1. HfO2 in the tetragonal P42/nmc structure with Mn replacing 9.38% of the cations, charge-balanced by vacancies on 4.69% of the O sites, relaxed lattice parameters and positions (zero stress), one Hf29Mn3O61 SQS, no configurational averaging: r²SCAN+rVV10 (remark: the tetragonal cell is distorted, and is tetragonal only on average) mean Bader charge of Mn 1.53 e, mean Bader charge of Hf 2.73 e, mean Bader charge of O -1.37 e